Simulation summary

Formula & Space group & Theory & Result \\
\hline
Cd3SSe2 & Cmc21, #36 & GGA-PBEsol & calculated band gap 0.72 eV \\
CaZn2PBr3 & Pm, #6 & optB86b-vdW & volume 27.1 Å³ per atom \\
Zn2PAt & I-42d, #122 & HSE & calculated smallest direct gap 2.148 eV \\
Hf2PbSiO8 & Cmm2, #35 & r²SCAN & energy of formation -2.80 eV per atom \\